- (10-10) BeAl2O4 surface (R-3): r²SCAN surface energy per unit area 1.51 J m-2